DFT results

Task: estimate the HSEsol result for Fr$_2$NaInCl$_6$ (Fm$\bar{3}$m).
Answer: volume 29.5 Å³ per atom